DFT results

Calculations on interstitial He diffusion in Ta (P4$_{2}$/mnm) (along the axis of minimum mobility, little anisotropy) with r2SCAN + harmonic transition-state theory (remark: not checked against measurements) yield a log10 of the diffusion coefficient in m²/s at 100 °C of -12.9, a log10 of the diffusion coefficient in m²/s at 400 °C of -10.0, a log10 of the diffusion coefficient in m²/s at 800 °C of -8.7, a diffusion activation energy Q (from the slope of the Arrhenius plot at 400 °C) of 0.46 eV and a log₁₀[D₀/(m² s⁻¹)] at 400 °C of -6.5.
Calculations on interstitial N diffusion in Ag (Fm$\bar{3}$m) with r2SCAN+rVV10 + harmonic transition-state theory on rescaled r2SCAN geometries and vibrations (remark: the same calculation in r2SCAN missed its lab check on diffusivities) yield a log10 of the diffusion coefficient in m²/s at 100 °C of -15.3, a log10 of the diffusion coefficient in m²/s at 400 °C of -11.3, a log10 of the diffusion coefficient in m²/s at 800 °C of -9.4, a diffusion activation energy Q (from the slope of the Arrhenius plot at 400 °C) of 0.67 eV and a log₁₀[D₀/(m² s⁻¹)] at 400 °C of -6.3.
Calculations on interstitial I diffusion in TiSi (Pnma) (kick-out configuration with I in place of Si at the energy minimum, transport along the fastest axis [100]) with PBEsol + harmonic transition-state theory on rescaled r2SCAN geometries and vibrations (remark: not checked against measurements; the lowest interstitial has a host atom off its site, which may take a high barrier to reach; in the undisturbed crystal it would dissolve less, bind to vacancies much more strongly and perhaps move faster; the small cell strains the interstitial, raising its energy; the small cell strains the saddle, raising its energy; one saddle of the network is mostly a move of host atoms, with an assumed prefactor; most of the impurity would be trapped at vacancies, so a measured diffusivity would be lower) yield a log10 of the diffusion coefficient in m²/s at 100 °C of -34.5, a log10 of the diffusion coefficient in m²/s at 400 °C of -22.0, a log10 of the diffusion coefficient in m²/s at 800 °C of -16.3, a diffusion activation energy Q (from the slope of the Arrhenius plot at 400 °C) of 2.07 eV and a log₁₀[D₀/(m² s⁻¹)] at 400 °C of -6.5.
With r2SCAN + harmonic transition-state theory, we obtain for interstitial S diffusion in MoN (Pnma) (kick-out configuration with S in place of N at the energy minimum, transport along the fastest axis [010]) (remark: not checked against measurements; the small cell strains the interstitial, raising its energy; the barrier along one axis is at rougher settings; a lower path may have been missed; most of the impurity would be trapped at vacancies, so a measured diffusivity would be lower) a log10 of the diffusion coefficient in m²/s at 100 °C of -68.3, a log10 of the diffusion coefficient in m²/s at 400 °C of -41.1, a log10 of the diffusion coefficient in m²/s at 800 °C of -28.4, a diffusion activation energy Q (from the slope of the Arrhenius plot at 400 °C) of 4.52 eV and a log₁₀[D₀/(m² s⁻¹)] at 400 °C of -7.2.